r2SCAN on r2SCAN+rVV10 geometries gives a surface W atom (bonded to 10 W, and to 2 C and Pt of the adsorbate; 0.1 Å above the adsorbate-free surface's top heavy atom) beside intact adsorbed Pt(MeCp)Me3 on bare W(110) (coverage 0.88 per nm²) (remark: partly dissociated, with a bond stretched by over 18%; at best metastable, as a reacted form is lower) an initial-state Bader charge of W (no core hole) of 0.43 e and a Bader charge of W with the core hole (hole charge included) of -0.15 e.